amorphous HfO2 with 6.7 F per nm², reaction C4H9S* → C4H8 + S* + H* at a full inhibitor layer of butanethiol (bound by BuSH + F* → C4H9S* + HF; 4.2 per nm²), 1.19 nm² cell
functional: transition-state theory on HSE06-D3(BJ)//r2SCAN+rVV10
remark: r2SCAN+rVV10 missed its lab check on layers' densities and losses; one patch of a glass that a learned potential made; the slab has a lower form
Arrhenius activation energy of the forward reaction (250 °C): 2.29 eV
log10 of the rate constant of the forward reaction in s⁻¹ (250 °C): -8.9
log10 of the reverse rate constant in s⁻¹ (250 °C): 0.7
Arrhenius activation energy of desorption of the gaseous product (250 °C): 0.50 eV
log10 of the rate constant of desorption of the gaseous product in s⁻¹ (250 °C): 11.5

methylated amorphous SiO2 as a model for SiOCH, with 2.8 Si–CH3 nm⁻² and 1.4 OH nm⁻², inhibitor layer of phenylphosphonic acid (bound by PhPO3H2 + OH* → PC6H6O3* + H2O), 1.45 nm² periodic slab model
functional: HSE06-D3(BJ)//r2SCAN+rVV10
remark: r2SCAN+rVV10 missed its lab check on layers' densities and losses; another form might fill its gaps; one patch of a glass that a learned potential made; the slab may have a lower form
reaction energy per added molecule (from 0 to 0.7 per nm²): -0.62 eV

bare TiN(100), reaction Ru(tmm)(CO)3 → Ru(tmm)(CO)2* + CO* (Ru(tmm)(CO)3 = tricarbonyl(trimethylenemethane)ruthenium) at a full inhibitor layer of iodoethane (bound by EtI → C2H5* + I*; 1.7 per nm²), less one molecule per cell,, 1.78 nm² cell
functional: optB88-vdW//r2SCAN+rVV10
remark: not checked against measurements
reaction energy (from the separated reactants to the adsorbed products): -1.60 eV